Calculated properties

We ran PET-OMAD-S (machine-learned potential) on dolomite (CaMgC2O6) (+1% axial strain in the [0001] direction) and found that its energy relative to the unstrained cell is 0.275 meV/atom and its uniaxial stress, positive in tension is 0.807 GPa.